PBE0-D3(BJ)/SMD//B3LYP-D4 with no outer waters gives the aqueous equilibrium [Cd(H2O)7]²⁺ + C6H4N3⁻ ⇌ [Cd(C6H4N3)(H2O)5]⁺ + 2 H2O (ligand, in any protonation state: benzotriazole) (remark: the same calculation in ωB97M-V/SMD missed its lab check; the method's mean absolute error on like measurements is 8.8 log units) a log10 of the binding constant at 25 °C of 10.0. ωB97M-V//ωB97X-D3(BJ) gives gaseous WHCl4⁻ (anion of: tetrachlorohydridotungsten) a ground-state spin multiplicity of 3. r²SCAN+rVV10 predicts that the reaction Hf* + 4 F* + 2 CH3COOH(g) → Hf vacancy + HfF2(CH3COO)2(g) + 2 HF(g) at a top Hf atom (originally bonded to already come out onto the surface, 6.3 Å from its site, and has 6 F) on HfO₂(1̄11) (monoclinic, fluorinated surface, 18.3 F/nm²) (with surface reconstruction, 1.31 nm² surface cell) (remark: this method missed its lab check on which materials etch; the surface has many rebuilt forms, and lower ones may exist; the surface is metastable, as it has a lower form) has an overall reaction energy per atom removed of 2.92 eV. HSE06 gives substitutional Cr on the Ga site in ordered Ga₀.₁₂₅Al₀.₈₇₅N [Cm] (ordered alloy) a distance from the Cr atom to its nearest neighbour, N (charge +2) of 1.79 Å, a displacement of the Cr atom from the lattice site (charge +2) of 0.03 Å, a distance from the Cr atom to its nearest neighbour, N (charge +1) of 1.86 Å, a displacement of the Cr atom from the lattice site (charge +1) of 0.04 Å, a distance from the Cr atom to its nearest neighbour, N (charge 0) of 1.95 Å and a displacement of the Cr atom from the lattice site (charge 0) of 0.06 Å. HSE06 on r²SCAN+rVV10 geometries predicts that a 5-layer stack of BN in Ab Ca Ab Ba Ac stacking (atomic planes listed from the bottom, A/B/C for anions and a/b/c for cations) (remark: not checked against measurements) has a mean electrostatic potential at layer 2's atoms minus layer 1's (from the bottom) of -88.0 mV, a mean electrostatic potential at layer 3's atoms minus layer 2's (from the bottom) of 114.0 mV, a mean electrostatic potential at layer 4's atoms minus layer 3's (from the bottom) of 3.8 mV and a mean electrostatic potential at layer 5's atoms minus layer 4's (from the bottom) of 89.0 mV. r²SCAN ΔSCF on r²SCAN+rVV10 geometries predicts that a Zr atom (bonded to 4 Cl, and to 2 N of the surface) of intact adsorbed ZrCl4 on Si(100)-(2×1), with one NH2 and one H on each dimer, and every NH2 on the same side of the row (coverage 0.85 per nm²) (remark: its lab check passed, but had no case like this; its calibration, in a metal, may not carry over; less sure, as electrons probably drifted into a level that the hole pulls down; less sure for a transition metal in a compound) has a core-level Zr 3d5/2 binding energy (from the vacuum level of the adsorbate-free surface, calibrated to one measured line) of 186.28 eV. PBEsol predicts that O-doped zinc-blende Ga₀.₇₅Sc₀.₂₅N with 6.25% anion substitution and compensating cation vacancies on 2.08% of cation sites (stress-free, Ga₃₅Sc₁₂N₄₅O₃ SQS supercell, one configuration) (remark: not checked against measurements) has a lattice constant a of 4.586 Å. ωB97M-V without VV10//ωB97X-D3(BJ) predicts that gaseous IrCp(C2H4) (name: (cyclopentadienyl)(ethylene)iridium) has a dipole moment of 1.58 D.